Calculated properties

Crystal	Space group	Case	Theory	Remark	Result
Bi1 Mn4 O14 Y3	#166	-	PBE+U	-	cell length a 7.147 Å; c-axis length 17.40 Å
Co1 Cu1 Pb1 Re1	#216	-	WC	-	electronic density of states near the Fermi level (within about 0.2 eV) 0.884 states/eV per atom; mean carrier speed at the Fermi energy 2.443 10⁵ m/s; spin polarization near the Fermi level -0.94 %; max. atomic spin moment ms 1.203 μ_B
Ge1 N4 Si2	#11	+3% biaxial strain in the (001) plane	GFN1-xTB (tight binding)	-	atomic volume 12 A^3/atom
O6 Pb2 Sn1 Zr1	#160	-1.6% biaxial strain in the (0001) plane	DFT (LDA)	doubtful	E_strained − E_unstrained 6.730 meV per atom